Calculated properties

Formula, Symmetry, System, Method, Result
CoNiCuAl2, P3m1, "Pt substituting for Cu, 1 in 6", DFT-PBEsol, ΔE_sub -1.02 eV
YSeF, #129, "Cl-for-F substitution, 1 in 16", DFT-PBEsol, ΔE_sub 3.14 eV
La2OS2, Cmc21, "(010) surface, 22.9 Å film", DFT (LDA), electron affinity 3.14 eV
TaV₅W₄, #123, "(110)-oriented surface, 8.7 Å film", DFT-r2SCAN, density of states within about 0.2 eV of the Fermi energy 0.933 states/eV per atom